compound	symmetry	system	theory	remark	maximum spin magnetic moment on a single atom [μB]
La2YIrO7	Ama2	-	HSE06	-	1.046
Rb2LiCrI6(10-10) surface	P-3m1	6.8-Å-thick slab	HISS	-	3.341
MgBe2N2	P-3m1	neutral Mg vacancy, 45-atom cell	PBEsol+D3(BJ)	-	0.000
Mn2Cl2BrI	Cm	-	rVV10	-	4.472
double perovskite La2FeCoO6	R-3	Sn-for-Co substitution (SnCo), on 1 of 4 sublattice sites	r2SCAN+rVV10	-	3.868
Tl2MnSnCl6(11-20) surface	R-3	14.8-Å-thick slab	BEEF-vdW	not the ground state	4.442
Mo4GaSe8	I-4m2	-	PBEsol	doubtful: the smearing may have much effect on the result	0.153
CoI2O6	P21	(001) surface, 9.3 Å film	r2SCAN	-	2.596
Ba2CuF6	Cmce	-	optPBE-vdW	-	0.698
In2V2O7	C2/m	-	EV93	-	1.009
FeMn2S4	Cm	-	HISS	-	4.144
NbGaF6	P312	Mo substituting for Nb, 1 in 6	PBEsol	doubtful	0.593
Mg14YMn	P-6m2	neutral Mg vacancy (next to 10 Mg and 2 Y), 32-atom cell	HSE06	doubtful: the result may have an error that comes from the set-up or the analysis	4.554
UPO4Cl(0 0 1) surface	Cmcm	7.0-Å-thick slab	PBEsol+U	-	2.026
Sc2V2O7	C2/m	(010) surface, 4.4 Å film	r2SCAN+D3(BJ)	-	0.806
NaFeO6I(11-20) surface	P312	7.5-Å-thick slab	PBEsol	-	3.821
CrTi2ZrN4	P4/mmm	-	HISS	-	2.663
Ca2SnO4	Imma	Bi-for-Sn substitution (BiSn), on 1 of 4 sublattice sites	TASK	-	0.173
CaP2N4	Cc	Mo-for-P substitution (MoP) (site 2 of 2), on 1 of 8 sublattice sites	r2SCAN+D3(BJ)	doubtful: differences from other cells or methods may come from unequal k-meshes, smearings or other settings	0.465
Al3B5N5P3	Cm	neutral B interstitial, 32-atom cell	r2SCAN+D3(BJ)	-	0.188
SrCuCo2F8(0 1 0) surface	Cmmm	10.8-Å-thick slab	r2SCAN	-	2.755
NiSe2O5	C2/c	-	TASK	-	1.737
A-type Ho2O3(11-20) surface	-	5.4-Å-thick slab	PBEsol	not the ground state	3.909
MnSn4Te2Se3	Cm	-	r2SCAN0	-	4.574